Computed values

HSE06 gives wurtzite-derived Mg2PN3 a largest eigenvalue of the κ_l tensor at 300 K (HSE06 + BTE) of 32.97 W m-1 K-1. r2SCAN+rVV10 gives Mg4Se3S (R3m, #160) a V/N of 25.1 Å³ per atom.